First-principles data

Within LAK on r²SCAN geometries, an O atom (bonded to 2 In and 2 Ga; 3.01 Å from the defect) at an O vacancy (charge 0; the missing O was bonded to 1 In, 1 Ga and 2 Zn; nearest metals Zn at 1.7 Å, Zn at 1.7 Å, Ga at 1.7 Å, In at 2.4 Å and In at 3.4 Å) in amorphous InGaZnO4 cooled from the melt at 270 K/ps (remark: such values missed their lab check; a learned potential made the glass; includes a lasting rearrangement of the glass) is found to have a ¹⁷O quadrupole coupling C_Q (eQV_zz/h) of 2.03 MHz.